At the WC level, ordered Ta0.625Nb0.375 in P4/mmm shows an electronic DOS in a window of about ±0.2 eV centered on the Fermi energy of 1.478 states/eV per atom. At the DFT (PBEsol) level, Co3Al2 in R-3m (uniaxial strain ∥ [0001]: -0.8%) shows an electronic DOS in a window of about ±0.2 eV centered on the Fermi energy of 1.099 states/eV per atom, a spin polarisation of the electronic states near the Fermi level of -67.25 %, a maximum site-projected spin moment of 0.879 μ_B, an E(ε) − E(0) of 0.720 meV per atom and a uniaxial tensile stress (negative in compression) of -2.209 GPa. At the HSE12+SOC level, MoWCo4Ni2 in Cmmm (-2.4% biaxial strain in the (010) plane) shows an electronic DOS in a window of about ±0.2 eV centered on the Fermi energy of 0.426 states/eV per atom. According to r2SCAN meta-GGA, RhNiZnGa in F-43m has an electronic DOS in a window of about ±0.2 eV centered on the Fermi energy of 0.488 states/eV per atom and an avg. Fermi velocity v_F of 4.652 10⁵ m/s. According to r2SCAN meta-GGA, Sc4SbS3 in Pmm2 has an electronic DOS in a window of about ±0.2 eV centered on the Fermi energy of 0.487 states/eV per atom, a Hill-averaged shear modulus G_H of 56.82 GPa, an E_Hill of 140.6 GPa, an isotropic Poisson ratio (VRH) of 0.237, a longitudinal wave velocity of the polycrystalline aggregate of 6.336 km s⁻¹ and a transverse acoustic velocity v_T in polycrystalline form of 3.719 km s⁻¹. At the DFT (PBEsol) level, Mg2HfBiO6 in R3 (-1.2% (0001) biaxial strain) shows an electronic DOS in a window of about ±0.2 eV centered on the Fermi energy of 0.480 states/eV per atom, an E(ε) − E(0) of 3.400 meV per atom and a ⟨σ_∥⟩ (tension positive) of -3.622 GPa. According to DFT-LDA, TaS2 in R-3m (+2.25% shear strain between [11-20] and [0001]) has an electronic DOS in a window of about ±0.2 eV centered on the Fermi energy of 0.534 states/eV per atom and an avg. Fermi velocity v_F of 4.990 10⁵ m/s. According to r2SCAN meta-GGA, Pt4Pd5 in I4/mmm (at 2 GPa) has an electronic DOS in a window of about ±0.2 eV centered on the Fermi energy of 1.331 states/eV per atom.